* clean Al(111) surface, C atom (bonded to 3 H and N; one of 4 alike) of intact adsorbed SiMe2(NMe2)2, surface concentration Γ = 0.91 nm⁻²: r2SCAN+rVV10 bond length C-H 1.09 Å, bond length C-N 1.49 Å, height above the adsorbate-free surface's top heavy atom 3.3 Å
* amorphous Ga-Zn oxide (Ga:Zn = 1:1), Zn atom (bonded to 5 O; 3.48 Å from the defect) at interstitial H (charge -1; as H on metal; nearest metals Zn at 1.6 Å, Ga at 1.8 Å, Zn at 2.4 Å, Ga at 3.0 Å and Zn at 3.1 Å): LAK on r2SCAN geometries (remark: such values missed their lab check; a learned potential made the glass; usually not the lowest form at this charge) quadrupole coupling C_Q of ⁶⁷Zn -21.1 MHz